r2SCAN+U predicts that Co2WCl7 (Pmc21) has a formation energy of -1.02 eV/atom. r²SCAN gives trigonal ScMgB (P-3m1, #164) a bulk modulus of 77 GPa. r2SCAN+rVV10 gives Mo₆Rb₂Se₃S₃ (P6̄) a net magnetic moment of 0.00 μB/atom. r2SCAN+D4 predicts that SiIF₇ (P-1) has a density of 3.22 g/cm³.